{"formula": "β-GaSe", "sg": "P63/mmc, hexagonal", "case": "2D slab, number of layers: 1", "xc": "PBEsol+D3", "ionization potential [eV]": 5.76, "experiment": "GaSe (phase not stated): ionisation energy = 5.4 eV"}
{"formula": "HfPtGe2", "sg": "Pmn21", "case": "(100) surface, 5.7 Å film", "xc": "PBE", "work function [eV]": 4.49}
{"formula": "SnPtS4", "sg": "P2/m", "case": "sheet, 2 layers", "xc": "WC", "electron affinity [eV]": 4.80}
{"formula": "O2PbSn", "sg": "P4mm, tetragonal", "case": "2D slab, number of layers: 1", "xc": "HSE06@PBE", "calculated band gap [eV]": 3.47}